Calculated properties

Calculations on a surface Hf atom (bonded to 5 O, and to F of the adsorbate; 1.1 Å below the adsorbate-free surface's top heavy atom) beside reacted F2 (split into 2 × F (on Hf)) on bare m-HfO$_{2}$($\bar{1}$11) surface (adsorption density 0.76 nm⁻²) with r2SCAN+rVV10 (remark: other products may be lower) yield a shortest bond length Hf-O of 2.02 Å, a longest bond length Hf-O of 2.26 Å and a bond length Hf-F (to the adsorbate) of 2.05 Å.